First-principles data

Calculations on C replacing O near the interface of an amorphous Al2O3 layer on amorphous InGaZn4O7 (at a depth of 0.3 Å in amorphous Al2O3 from interface 1) with HSE06 (remark: one site in one model; one charge is only metastable; includes a wider rearrangement of the stack; this method missed its lab check) yield a transition level above valence band of amorphous InGaZn4O7 (+2/+1) of 3.10 eV, a transition level above valence band of amorphous InGaZn4O7 (+2/0) of 2.60 eV and a transition level above valence band of amorphous InGaZn4O7 (0/-2) of 2.76 eV.

Calculations on N replacing O near the interface of an amorphous HfO2 layer on amorphous InGaZn4O7 (site with 1 Ga, 1 In and 2 Zn neighbors in amorphous InGaZn4O7, 6.5 Å away from interface 2) with TASK (remark: one site in one model; one charge is only metastable; the glass itself may hold the carrier; includes a wider rearrangement of the stack; not converged with the cell's size; the same calculation in HSE06 missed its lab check) yield a transition level above valence band of amorphous InGaZn4O7 (+1/0) of -0.05 eV.